Simulation summary

reaction Rh(C2H4)2(Cp)* → Rh(cyclo[CCHCHCHCH])(C2H4)2* + H* on Rh(111) precovered with 5.1 O per nm², A = 1.57 nm²
functional: r2SCAN+rVV10//rev-vdW-DF2
remark: the same calculation in rev-vdW-DF2 missed its lab check on clean surfaces' barriers; the slab's lower magnetic state isn't used
ETS − EIS, with the adsorbed reactant as initial state: 0.45 eV
TS energy shift, covered minus clean surface, gas-referenced: 0.02 eV

C (Fd-3m), Pd on C's site, charge +1, 1 unpaired electron, no free-carrier scattering, 1e20 defects/cm³, 300 K, relaxation-time approximation
functional: r2SCAN + T-matrix and Boltzmann transport
remark: this method missed its lab check on dopants that give free carriers; leaves out scattering by the defect's spin or reorientation; rough, as its spin state depends on the k-points
phonon frequency f_50 at 50% of the accumulated κph: 13 THz
phonon mean free path at 50% cumulative thermal conductivity: 110 nm

ClF3 on chlorinated r-TiO2(110) with terminal and bridging Cl densities of 2.6 and 2.6 nm⁻², molecular adsorption, coverage 0.87 nm⁻²
functional: r2SCAN+rVV10
remark: not checked against measurements; depends on the slab's thickness; at best metastable, as a reacted form is lower in r2SCAN+rVV10
ΔE_ads (negative means binding): -1.15 eV

bixbyite indium oxide (Ia-3, #206), Ge_In–N_O complex, charge +1, spin 1/2, on the In site with 6 O at a mean 2.18 Å, about C1 symmetry, nucleus: In with 5 O at 2.14 to 2.22 Å and 1 N at 2.21 Å, 2.21 Å from the atom with the most spin
functional: HSE06
remark: this charge is never the stable one; the isotropic part lacks core polarization
A(¹¹⁵In) principal value (smallest in magnitude): -156 MHz
A(¹¹⁵In) principal value (second largest in magnitude): -158 MHz
principal ¹¹⁵In hyperfine coupling constant of largest magnitude: -160 MHz